First-principles data

aminated monoclinic-phase HfO2(001) whose surface holds 3.8 bridging NH2 and 3.8 bridging OH per nm², etch step *Hf + *NH2 + HF(g) + HF(g) → *Hf-F + HF(g) + NH3(g) (HF turning NH2 into NH3, with a second HF as the proton's relay), simulation cell with a 1.06 nm² cross-section parallel to the surface; r2SCAN+rVV10 (remark: the surface is metastable, as it has a lower form); length of the newly formed Hf-F bond in the product 1.98 Å